Simulation summary

DFT (PBE) predicts that cubic elpasolite Cs2NaTmF6 has an enthalpy of formation of -3.35 eV/atom.
r2SCAN meta-GGA predicts that monoclinic NaBaBO3 (No. 12) has an enthalpy of formation of -2.74 eV/atom.
r2SCAN+U predicts that tetragonal NiMnWO6 (No. 102) has an enthalpy of formation of -1.87 eV/atom.
r2SCAN+rVV10 predicts that rhombohedral Cs3Sn2I9 (No. 160) has an enthalpy of formation of -1.06 eV/atom.
r2SCAN+U+rVV10 gives trigonal Fe3Br5F (No. 157) an enthalpy of formation of -1.07 eV/atom.
r2SCAN+rVV10 gives spinel cobalt(II) orthosilicate an enthalpy of formation of -1.93 eV/atom. As measured, Co2SiO4 (olivine, Pnma) has a formation enthalpy of -1412 kJ/mol, or -2.0906 eV/atom (298.15 K).
r2SCAN meta-GGA predicts that hexagonal ScNiSn (No. 189) has an enthalpy of formation of -0.65 eV/atom.
r2SCAN+rVV10 gives orthorhombic Li2CdCl4 (No. 65) an enthalpy of formation of -1.81 eV/atom.